Computed values

According to r2SCAN, triclinic SnCdSTe (P1, No. 1) (remark: doubtful: it includes the strain energy of another functional's geometry) has a formation energy per atom of -0.39 eV per atom.

At the TM level, monoclinic GaPt2S3 (Cm, No. 8) shows a density of electronic states g(E) within roughly 0.4 eV on either side of the Fermi level of 0.319 states/eV per atom.

At the rSCAN level, monoclinic ordered MgS0.6Se0.4 (Cm, No. 8) shows an electron effective mass of 0.25 mₑ.

At the HSE06 level, hexagonal Mg6Ba5 (P-6m2, No. 187) shows a lowest zone-center optical phonon frequency (negative if imaginary) of 38.11 1/cm.

At the SCAN+rVV10 level, XeC2O4F2 (C2/m) (remark: doubtful) shows a directionally averaged hole effective mass (harmonic mean) of 4.843 mₑ.

At the r2SCAN level, Cd8SeS3Te4 (C2) shows a formation energy per atom of -0.66 eV per atom.

According to BEEF-vdW, monoclinic Cd2Ca3AsP3 (Cm, No. 8) has a density of electronic states g(E) within roughly 0.2 eV on either side of the Fermi level of 0.076 states/eV per atom.

According to HSE06+D3, monoclinic C14H18Ag2Cl4N2 (C2/m, No. 12) (+1.5% isotropic strain within the (001) plane) has a largest N–ligand distance in the first coordination shell of 1.347 angstrom and a (001) out-of-plane strain of -0.729 %.

According to HSE06, Ba3GeAlSn2 (Imm2) (-1.5% uniaxial strain along [100]) has a density of electronic states g(E) within roughly 0.2 eV on either side of the Fermi level of 0.457 states/eV per atom, a ΔE vs. the undeformed cell of 1.579 meV/atom and a uniaxial tensile stress (negative in compression) of -0.892 GPa.

At the LDA level, tetragonal CdSr5 (P4/mmm, No. 123) shows a volume of 39.9 Å3/atom.

At the r2SCAN level, tetragonal AgCoTi4 (P4/mmm, No. 123) shows a volume of 15.8 Å3/atom.

At the LDA level, rhombohedral Lu2MgSiO6 (R-3, No. 148) (remark: doubtful: it includes the strain energy of another functional's geometry) shows a formation energy per atom of -3.46 eV per atom.

According to PBEsol, monoclinic CuAg2SiSTe3 (Cm, No. 8) has a density of electronic states g(E) within roughly 0.2 eV on either side of the Fermi level of 0.379 states/eV per atom.

At the r2SCAN level, tetragonal Pb4CdSe5 (I4/mmm, No. 139) (with the lattice vectors of CdSn4Se5) shows a K_0 of 66 GPa.

According to r2SCAN+SOC, trigonal Mo5NbN3 (P3m1, No. 156) has a density of electronic states g(E) within roughly 0.2 eV on either side of the Fermi level of 0.519 states/eV per atom.

At the HSE06 level, tetragonal PbSiP2 (I-42d, No. 122) shows a formation energy per atom of -0.03 eV per atom.

At the PET-OMat-S (machine-learned potential) level, orthorhombic Sr3As2 (Fdd2, No. 43) shows a Θ_D (elastic) of 181.6 K.

According to r2SCAN, monoclinic InSbSe2 (C2/m, No. 12) has an electron effective mass of 0.12 mₑ.

According to r2SCAN, Ti3MoCo2Si3 (Amm2) (-1% biaxial strain in the (001) plane) has a volume of 13.3 Å3/atom.

At the PBEsol level, monoclinic Ru2Bi3ScO9 (C2/m, No. 12) (at 20 GPa) shows a density of electronic states g(E) within roughly 0.4 eV on either side of the Fermi level of 0.463 states/eV per atom and a maximum local spin moment of 0.000 Bohr magnetons.

At the RPA@r2SCAN level, tetragonal IrTa (P4/nmm, No. 129) shows a formation energy per atom of -0.39 eV per atom.

At the r2SCAN+rVV10 level, monoclinic In3Cd2ZnMn (C2/m, No. 12) shows a spin polarization P close to the Fermi level of -10.09 % and a maximum local spin moment of 4.063 Bohr magnetons.

At the PET-MAD-S 1.6 (machine-learned potential) level, YNaGe2S4 (P2/m) shows a K_0 of 63 GPa.

According to B3LYP, monoclinic SrGe2I6 (C2/m, No. 12) (-2% isotropic strain within the (001) plane) has a calculated energy band gap of 3.37 eV.